DFT results

compound; space group; case; functional; result; experiment
KLaTe2; R-3m; -; r2SCAN; "density 4.58 g/cm³; energy above competing phases -110 meV/atom; cohesive energy 4.10 eV/atom"; -
RbSbO2F2; P4/mbm, No. 127; -; HSE06; magnetic moment 0.0 μB per atom; -
MnV2O5; C2/c; element: Mn; PBEsol+U+V (U and V by linear response); band gap by PBEsol+U+V 1.39 eV; -
rubidium iron bromide RbFeBr3; Pm-3m, No. 221; -; HSE06; formation energy -1.3 eV per atom; -
CoVO3; Cc; -; r²SCAN+U; "largest atomic moment 2.54 μB; magnetisation 0.00 T; lead of parallel spins over the best other order -13 meV per magnetic atom"; -
cadmium vanadium oxide CdV2O4; I4_1/amd, No. 141; -; PBE; "density 5.59 g/cm³; energy above competing phases 131 meV/atom; cohesive energy 5.32 eV/atom"; CdV2O4 (Fd-3m): density 5.5 g/cm³
CaPt; P63/mmc; -; r2SCAN; formation energy -0.7 eV per atom; -
cubic CoZrF6; Fm-3m; -; r2SCAN; formation energy -3.3 eV per atom; -